Simulation summary

1. SnNbF7 [P2_1/m]: r2SCAN+rVV10 exfoliation energy (E_exf) 29.7 meV/Å^2, energy cost per atom of exfoliating a layer 81 meV atom⁻¹, exfoliation energy without layer relaxation 51.8 meV/Å^2
2. Hg2BrF [Cm]: r2SCAN+rVV10 exfoliation energy (E_exf) 22.2 meV/Å^2, energy cost per atom of exfoliating a layer 130 meV atom⁻¹, electrostatic potential step across the monolayer 0.31 eV
3. AsS2 [C2]: r2SCAN+rVV10 exfoliation energy (E_exf) 17.0 meV/Å^2, energy cost per atom of exfoliating a layer 84 meV atom⁻¹, monolayer IP 5.90 eV, depth of the monolayer conduction band minimum below the vacuum level 3.41 eV
4. C13H14Cl2N2Pb [P2_1/m]: r2SCAN+rVV10 exfoliation energy (E_exf) 17.5 meV/Å^2, energy cost per atom of exfoliating a layer 35 meV atom⁻¹, electrostatic potential step across the monolayer 0.16 eV
5. MnAsSe4 [C2/m]: r2SCAN+rVV10 exfoliation energy (E_exf) 20.7 meV/Å^2, energy cost per atom of exfoliating a layer 77 meV atom⁻¹, interlayer binding energy for an energetically more favourable stacking 20.9 meV/Å^2, monolayer density of states at the Fermi level 0.25 per eV per atom, monolayer work function 5.53 eV
6. AgBiP2Se6 [R-3]: r2SCAN+rVV10 exfoliation energy (E_exf) 16.9 meV/Å^2, energy cost per atom of exfoliating a layer 65 meV atom⁻¹, electrostatic potential step across the monolayer 0.08 eV
7. WMoTe4 [Cmm2]: r2SCAN+rVV10 exfoliation energy (E_exf) 20.2 meV/Å^2, energy cost per atom of exfoliating a layer 73 meV atom⁻¹, interlayer binding energy for an energetically more favourable stacking 22.0 meV/Å^2, monolayer IP 4.98 eV
8. Nb2PdSe2S4 [C2/m]: r2SCAN+rVV10 exfoliation energy (E_exf) 23.0 meV/Å^2, energy cost per atom of exfoliating a layer 78 meV atom⁻¹, monolayer density of states at the Fermi level 0.18 per eV per atom, monolayer band overlap 0.36 eV, monolayer work function 5.68 eV
9. MnCr2Te6 [C2/m]: r2SCAN+rVV10 exfoliation energy (E_exf) 25.1 meV/Å^2, energy cost per atom of exfoliating a layer 108 meV atom⁻¹, exfoliation energy without layer relaxation 31.4 meV/Å^2, interlayer binding energy for an energetically more favourable stacking 25.5 meV/Å^2, monolayer density of states at the Fermi level 0.30 per eV per atom
10. Pd3PtSe8 [R-3m]: r2SCAN+rVV10 exfoliation energy (E_exf) 20.9 meV/Å^2, energy cost per atom of exfoliating a layer 82 meV atom⁻¹, interlayer binding energy for an energetically more favourable stacking 26.9 meV/Å^2
11. InGe6Se8 [R-3]: r2SCAN+rVV10 exfoliation energy (E_exf) 21.3 meV/Å^2, energy cost per atom of exfoliating a layer 105 meV atom⁻¹, monolayer density of states at the Fermi level 0.78 per eV per atom, monolayer work function 5.60 eV, vertical distance between the top and bottom atoms of a layer 3.01 Å
12. ordered SnSe0.5S1.5 [Pm]: r2SCAN+rVV10 exfoliation energy (E_exf) 16.2 meV/Å^2, energy cost per atom of exfoliating a layer 64 meV atom⁻¹, electrostatic potential step across the monolayer 0.18 eV
13. PaHBr2 [R3m]: r2SCAN+rVV10 exfoliation energy (E_exf) 15.1 meV/Å^2, energy cost per atom of exfoliating a layer 48 meV atom⁻¹, monolayer work function 3.69 eV, net magnetisation M of the isolated layer 2 μB per formula unit
14. nickel disulphide [P2_1/c]: r2SCAN+rVV10 exfoliation energy (E_exf) 28.4 meV/Å^2, energy cost per atom of exfoliating a layer 132 meV atom⁻¹, monolayer IP 5.45 eV, depth of the monolayer conduction band minimum below the vacuum level 4.36 eV
15. MnTa2Te6 [C2/m]: r2SCAN+rVV10 exfoliation energy (E_exf) 25.0 meV/Å^2, energy cost per atom of exfoliating a layer 102 meV atom⁻¹, monolayer density of states at the Fermi level 0.31 per eV per atom, monolayer work function 4.93 eV, vertical distance between the top and bottom atoms of a layer 3.98 Å
16. NbNiTeSe [Pmna]: r2SCAN+rVV10 exfoliation energy (E_exf) 24.5 meV/Å^2, energy cost per atom of exfoliating a layer 75 meV atom⁻¹, interlayer binding energy for an energetically more favourable stacking 25.0 meV/Å^2, monolayer density of states at the Fermi level 0.57 per eV per atom, monolayer work function 4.77 eV